When one Kr atom in fluorosilicate glass (SiOF) with 7 atomic percent fluorine (model composition Si36F8O68) (at one cell's bottleneck, in a ring of 7 Si and 7 O atoms, centred 2.02 Å from the nearest atom of the undisturbed glass, closest contact Kr to O 2.79 Å, at the transition state) is calculated with r²SCAN+rVV10 (remark: the glass is a bond-switching model), the harmonic vibrational frequency of the guest's highest mode with the glass atoms frozen is 170 cm⁻¹ and the rigid-host harmonic frequency ω of guest mode 2 (in descending order of frequency) is 120 cm⁻¹.